Si0.5Ge0.5(100), with OH on each dimer's Si and H on its Ge, on alternate sides of the row, etch step (*GeH)(*Si)2Si(OH) + HF(g) + H2O(g) → (*GeH)(*Si)SiF(OH) + *SiH + H2O(g) (HF breaking the Si-Si back bond, with H2O as the proton's relay), at the Si that starts bonded to O at 1.66, Si at 2.35, Si at 2.36 and Ge at 2.47 Å, whose 2.35 Å bond breaks, 1.22 nm² cell / RPBE//r²SCAN+rVV10 (remark: not checked against measurements; one random arrangement of the alloy) / co-adsorption energy of both molecules before reaction (negative if bound) -0.62 eV / reaction energy (from the separated reactants to the separated products, at the best site found) -0.48 eV
neutral Si–O bond hydrolysis in Si(OH)2F–OSi(OH)3 (SiO2 cluster model) in water, 2 further explicit waters, in pure water, associative path / ωB97M-V/SMD//B3LYP-D4 (remark: this method missed its lab check) / Gibbs energy barrier at 25 °C (largest rise from the reactants or any minimum reached first) 59.0 kJ/mol / log10 of the Eyring rate per bond in s⁻¹ (25 °C, in pure water) 2.5
near-interface Ga_Si in an a-SiO2/a-InGaZnO4 stack, 1.8 Å into the amorphous SiO2 from interface 2, at a site bonded to 4 O / HISS (remark: one site in one model; involves a charge at which the stack's own anions bond to each other; not converged with the cell's size; the same calculation in HSE06 missed its lab check) / effective correlation energy U (charge 0) -0.17 eV
hydrogen interstitial (H_i) in amorphous SnO2, 156-atom sample no. 1 / HISS (remark: a learned potential made the glass; the activation energy is too high, to judge by measurements on In-Ga-Zn oxides) / long-range migration barrier from the deepest site (charge +1) 1.39 eV
hydroxylated α-Al2O3(0001) (15.3 bridging OH/nm²), band of the symmetric C-H stretch of CH2 bonded to two C (one mode per cell) at the reacting site after the step O-H* + Ru(EtCp)2 → O-Ru(EtCp)* + EtCpH, 1.4 nm² cell / rev-vdW-DF2 (remark: the product may have lower forms) / mean length of the stretching bonds 1.108 Å
the gas-phase insertion TaI5 + GeH2 → Ta(GeH2I)I4 / ωB97X-D3(BJ) (remark: the bond is only partly broken in the product) / reaction entropy at 298 K and 1 bar -163.5 J/(mol K) / zero-point contribution to the reaction enthalpy 14.5 kJ/mol
wurtzite gallium nitride (P63mc, hexagonal), Be_Ga–Va_Ga pair, net spin 2 μB at charge -2 and 1 μB at charge -3 / HSE06 (remark: the pair isn't bound at some charges; such energies were too low in their lab check) / vertical emission energy if radiative (electron capture at charge -2) 0.42 eV / vertical photoionization energy (electron release from charge -3) 1.60 eV / vertical emission energy if radiative (hole capture at charge -3) 1.61 eV / vertical photoionization energy (hole release from charge -2) 2.79 eV
a-In–Ga–Zn–O with cation ratio In:Ga:Zn = 1:4:1, In atom (with a share of the trapped electrons; neighbours O at 2.23, 2.33, 2.41 and 2.53 Å; nearest metal Ga at 3.05 Å; 3.9 Å from the defect) at interstitial H (charge -1; as a hydroxyl; nearest metals Ga at 2.3 Å, Ga at 2.5 Å, Ga at 2.5 Å, Ga at 2.6 Å and Ga at 2.7 Å) / r²SCAN (remark: such values missed their lab check, which had only other elements; a learned potential made the glass; it may ionize in a larger cell; metals trap two of the electrons, and in HSE06 such forms are almost never as stable as charge +1) / quadrupole coupling C_Q of ¹¹⁵In -227 MHz / field-gradient asymmetry η 0.31
zinc cluster (n = 6) on a monolayer MoTe2 support, lowest form found, unreacted with the surface / rev-vdW-DF2 (remark: the same calculation in r2SCAN+rVV10 missed its lab check; a larger cell may hold a lower, longer shape) / binding energy per atom against isolated adatoms (positive if bound) 0.18 eV / energy to detach one atom as an isolated adatom 0.18 eV / energy per atom relative to the bulk metal 0.77 eV / binding energy per atom against free atoms (positive if bound) 0.34 eV / energy to split into adsorbed clusters of 4 and 2 atoms 0.38 eV / energy to split into adsorbed clusters of 3 and 3 atoms 0.23 eV
CH3C(CH)NCHCH* dissociation to CH3CCH* and CHCHN* on the mixed Ni/Si termination of NiSi(010) (b < a < c setting) / harmonic transition-state theory on RPBE//rev-vdW-DF2 / log10 of the forward rate constant in s⁻¹ (200 °C) -0.8 / log10 of the forward rate constant in s⁻¹ (300 °C) 1.5 / log10 of the forward rate constant in s⁻¹ (400 °C) 3.1 / log10 of the backward rate constant in s⁻¹ (300 °C, per site at unit coverages) 0.8
silver (Fm-3m, cubic), N diffusing interstitially / RPBE on rescaled r²SCAN geometries (remark: the same calculation in r2SCAN missed its lab check on diffusivities) / migration barrier for diffusion in three dimensions (without zero-point energy) 0.53 eV / migration barrier for diffusion in three dimensions (with zero-point energy from r2SCAN) 0.52 eV
low-k OSG Si-C scission by OH⁻(aq) with N(CH3)4⁺(aq) (cluster model Si(OSiH3)(OH)2-CH3), 3 further explicit waters, etchant at 1 mol/L, its parts already together, associative path / r²SCAN-D4/SMD//B3LYP-D4 (remark: this method missed its lab check; the change with temperature is unreliable; B3LYP-D4 and ωB97M-V disagree, so the saddle may be misplaced) / log10 of the Eyring rate per bond in s⁻¹ (80 °C, 1 mol/L of preassociated etchant) -6.9
LaF3(0001) surface, ligand transfer F* + AlCl3 → Cl* + AlFCl2, which hands Cl to a top La atom (originally bonded to 9 F), 1.33 nm² cell / transition-state theory on r²SCAN+rVV10 (remark: this method missed its lab check on barriers; a higher saddle may lie on the way; a lower path may exist; the products lie above the transition state) / log10 of the rate constant of crossing the barrier in s⁻¹ (from the adsorbed state, 150 °C) 1.7 / log10 of the rate constant of crossing the barrier in s⁻¹ (from the adsorbed state, 250 °C) 3.7 / log10 of the rate constant of crossing the barrier in s⁻¹ (from the adsorbed state, 350 °C) 5.0
layered hexagonal AlN co-doped with 4.17 cat% Zn and 4.17 cat% Sn, held flat, stress-free, one quasi-random Al44Zn2Sn2N48 cell / LDA (remark: the same calculation in HSE06 missed its lab check) / calculated band gap (counting any defect levels) 2.83 eV
Ni(dmap)2 adsorbed on Al/Ni-terminated NiAl(110) precovered with 4.9 C2H5 per nm², 1.64 nm² cell, dmap: 1-dimethylamino-2-propoxide / optB88-vdW//rev-vdW-DF2 (remark: the same calculation in rev-vdW-DF2 missed its lab check on clean surfaces; it binds differently on the clean surface) / change in adsorption energy from the clean surface (positive if weaker) 1.23 eV
interstitial O near the interfaces of Hf0.5Zr0.5O2 on an interfacial SiO2 layer on Si(001), 1.5 Å into the amorphous SiO2 from interface 2, the first interface of SiO2 with Hf0.5Zr0.5O2, bonded to 1 O + 1 Si at charge 0, bonded to 2 Si at charge -2 / r²SCAN (remark: one site in one model; one charge is only metastable; not converged with the cell's size; the same calculation in HSE06 missed its lab check) / transition level above valence band of Si (0/-2) -1.03 eV
Sn-O bond scission in Sn(OH)3-OSi(OH)3 (Sn silicate cluster model) by aqueous HF in the presence of H3O⁺, 3 further explicit waters, etchant at 1 mol/L, its parts already together, a path on which the metal first binds the new group / r²SCAN-D4/SMD//B3LYP-D4 (remark: this method missed its lab check; the change with temperature is unreliable; the metal has fewer neighbors than in many solids, so may react far more easily than its film; the metal may hold too few waters; ωB97M-V's barriers on metals are below measured ones; forms with a further bridge, which can be much lower, were left out) / log10 of the Eyring rate per bond in s⁻¹ (80 °C, 1 mol/L of preassociated etchant) 3.4
gallium zinc oxide (amorphous, 1 Ga per 5 Zn), O atom (bonded to 3 Ga; 2.86 Å from the defect) at an O vacancy (charge 0; the missing O was bonded to 1 Ga and 3 Zn; nearest metals Ga at 1.6 Å, Zn at 1.7 Å, Zn at 2.6 Å, Zn at 2.8 Å and Ga at 3.2 Å) / r²SCAN (remark: such values missed their lab check; a learned potential made the glass) / quadrupole coupling C_Q of ¹⁷O 5.52 MHz / field-gradient asymmetry η 0.47
SiH3Cl* → SiH2Cl* + H* on Co/Si-terminated CoSi(100) with 2.6 acac per nm², 1.56 nm² cell, acac: acetylacetonate / RPBE//rev-vdW-DF2 (remark: not checked against measurements) / reaction energy (each species adsorbed separately) -0.42 eV
zinc-blende GaAs (F-43m), C on As's site next to Ga on As's site, charge 0, spin 1/2, about Cs symmetry / PBEsol on HSE06 geometries (remark: probably depends on the cell's size) / net spin on all the As atoms 0.48 electrons / net spin on all the C atoms 0.00 electrons / net spin on all the Ga atoms 0.52 electrons
a-In–Ga–Zn–O with cation ratio In:Ga:Zn = 5:1:6, O atom (bonded to 1 In, 1 Ga and 2 Zn; 2.72 Å from the defect) at an O vacancy (charge 0; the missing O was bonded to 1 In, 1 Ga and 2 Zn; nearest metals Ga at 1.4 Å, Zn at 1.6 Å, Zn at 1.7 Å, In at 2.7 Å and Zn at 3.3 Å) / LAK on r²SCAN geometries (remark: such values missed their lab check; a learned potential made the glass; the sign means little, as η is near 1) / quadrupole coupling C_Q of ¹⁷O -2.36 MHz
INT2 for cleavage of the Ge-O bond of the SiGe model cluster Ge(SiH3)3-OH by F⁻ in aqueous solution, 3 further explicit waters, etchant at 1 mol/L, associative path; at this point: adduct / ωB97M-V/SMD//B3LYP-D4 / Ge-O Wiberg bond order (bond to the leaving group) 0.19 / intrinsic atomic orbital charge on the central Ge 0.36 e / intrinsic atomic orbital charge on the leaving O -0.81 e / Ge-F Wiberg bond order (new bond) 0.46
a-In–Ga–Zn–O with cation ratio In:Ga:Zn = 1:1:2, O atom (bonded to 4 Zn at 1.95 to 2.03 Å), defect-free, quenched sample 8 / HSE06 on r²SCAN geometries (remark: such values missed their lab check; a learned potential made the glass) / quadrupole coupling C_Q of ¹⁷O -1.82 MHz
surface reaction CH2CHCH_ads → C2H2_ads + CH2_ads at the Co/Si-terminated (110) surface of CoSi2 / harmonic transition-state theory on r²SCAN+rVV10//rev-vdW-DF2 (remark: the same calculation in rev-vdW-DF2 missed its lab check on barriers) / log10 of the forward rate constant in s⁻¹ (200 °C) 1.1 / log10 of the forward rate constant in s⁻¹ (300 °C) 3.2 / log10 of the forward rate constant in s⁻¹ (400 °C) 4.7 / log10 of the backward rate constant in s⁻¹ (300 °C, per site at unit coverages) 1.5